DFT results

[mTASK] NiCu4Al2 (space group Cm, No. 8), (010) surface, film thickness 8.9 Å: workfunction = 4.2 eV
[SG4] SrZnBiSb (space group I4/mmm, No. 139), (100) surface, film thickness 9.0 Å: workfunction = 3.7 eV
[DFT-r2SCAN] La2Cu2O5 (space group C2/m), (100) surface, 18.3 Å film (remark: doubtful): workfunction = 4.4 eV
[DFT-PBEsol] Pt2NiAg (space group R-3m, No. 166), (11-20) surface, film thickness 5.5 Å: workfunction = 5.0 eV
[DFT-r2SCAN] SrLaZn2Si2 (space group P-3m1, No. 164), (11-20) surface, film thickness 6.3 Å: workfunction = 3.6 eV
[v2-sregTM] Sr2PbGe2 (space group Cmmm), (100) surface, 8.1 Å film: workfunction = 3.2 eV
[AM05] BaPt2Zn2 (space group I4/mmm), (100) surface, 4.3 Å film: workfunction = 2.7 eV
[DFT-PBEsol] AuInSb (space group P3m1, No. 156), (11-20) surface, film thickness 10.1 Å: workfunction = 4.5 eV
[DFT-HSE06] Ti2RuNi2Al5 (space group P4/mmm), (110) surface, 6.2 Å film: workfunction = 4.4 eV
[BLYP] V3Zn3Al (space group P63/m, No. 176), (0001) surface, film thickness 10.9 Å: workfunction = 3.7 eV
[DFT-HSE06] Sc2Ni2Zn (space group Immm), (010) surface, 10.2 Å film: workfunction = 3.5 eV
[DFT-r2SCAN] Ni2CuIn2 (space group P3m1, No. 156), (11-20) surface, film thickness 4.2 Å: workfunction = 4.4 eV
[DFT-r2SCAN] ScNiAlN (space group P4/nmm, No. 129), (100) surface, film thickness 9.9 Å: workfunction = 3.6 eV
[DFT-PBEsol] BaScAs (space group P4/nmm, No. 129), (101) surface, film thickness 7.9 Å: workfunction = 2.3 eV
[DFT-HSE06] Ta2W2Mo (space group R-3m, No. 166), (10-11) surface, film thickness 11.3 Å: workfunction = 3.8 eV
[HISS] Ti6RuFe, (100) thin film, ~11 Å slab cut parallel to {110} of the tetragonal parent structure, with Ni occupying the outermost Fe sites: workfunction = 4.2 eV
[WC] Ti2Ag5 (space group I4/mmm), (110) surface, 6.1 Å film: workfunction = 3.9 eV
[DFT-HSE06] BaCuSi (space group P4/nmm, No. 129), (100) surface, film thickness 8.3 Å (remark: doubtful): workfunction = 2.8 eV
[DFT-PBEsol] L12 Ni3Ge (space group Pm-3m, No. 221), (111) surface, film thickness 6.1 Å: workfunction = 4.9 eV
[DFT-PBEsol] Mg2ZrTi (space group P4mm, No. 99), (110) surface, film thickness 6.3 Å: workfunction = 3.5 eV
[r²SCAN+SOC] Ti4TaAl5 (space group P4/mmm, No. 123), (110) surface, film thickness 5.9 Å: workfunction = 4.1 eV
[DFT (LDA)] Pd2AgGa, (110) thin film, roughly 8 Å in thickness, outermost Ag sites occupied by Cd: workfunction = 4.8 eV
[DFT-PBEsol] simple cubic polonium, (311) surface, film thickness 7.0 Å: workfunction = 4.6 eV
[HSE12s] HfRu2Ge (space group Fm-3m, No. 225), (110) surface, film thickness 4.4 Å: workfunction = 4.1 eV